Within HSE06+D3(BJ), a free-standing 2D crystal of HfSbSe₄ (C2/m) (4 layers) (remark: doubtful) is found to have an E_vac − E_F of 5.77 eV.
the (1 1 0) LiSb₃O₄Cl₂ surface (Amm2) (7.5 Å film) was studied in PBEsol+D3 (remark: doubtful: it includes the strain energy of another functional's geometry), where its surface energy γ equals 0.86 J/m².
the (1 0 1) ordered Ti₂Ge₀.₅Si₀.₅ surface (P4/mcc) (9.6 Å film) was studied in optB86b-vdW, where its density of states within about 0.2 eV of the Fermi energy equals 0.884 states/eV per atom.
NbWMn₄ (P3̄m1) was studied in PET-OMat-S (machine-learned potential), where its elastic stiffness coefficient c44 equals 70.90 GPa, its Poisson's ratio (Hill) equals 0.351, its longitudinal sound speed in the polycrystalline material equals 5.507 km/s, its transverse acoustic velocity v_T in polycrystalline form equals 2.635 km/s and its Θ_D (elastic) equals 377.3 K.